* amorphous SiO2 with 4.1 OH groups per square nanometer, reaction O-H* + O-Cu(dmap)* → (O)2Cu* + Hdmap (later ligand exchange; following O-H* + Cu(dmap)2 → O-Cu(dmap)* + Hdmap; the grafted Cu is bonded to one O of the surface; dmap = 1-dimethylamino-2-propoxo), surface supercell of 1.45 nm²: r2SCAN+rVV10 (remark: one patch of a glass that a learned potential made) d(H–O) at the TS (bond formed) 1.28 angstrom, d(Cu–O) at the TS (bond formed) 2.11 angstrom, d(O–H) at the TS (bond cleaved) 1.15 angstrom, d(Cu–O) at the TS (bond cleaved) 1.89 angstrom, d(Cu–N) at the TS (bond cleaved) 2.02 angstrom, lower bound on the TS imaginary frequency 754 cm^-1
* hydroxylated α-Al2O3 (0001) with a bridging OH density of 15.3 nm⁻², reaction O-H* + Zr(OMe)4 → O-Zr(OMe)3* + MeOH (first ligand exchange), simulation cell of area 1.37 nm²: r2SCAN+rVV10 TS bond length of the new H-O bond 1.37 angstrom, TS bond length of the new Zr-O bond 2.34 angstrom, TS bond length of the scissile O-H bond 1.08 angstrom, TS bond length of the scissile Zr-O bond 2.18 angstrom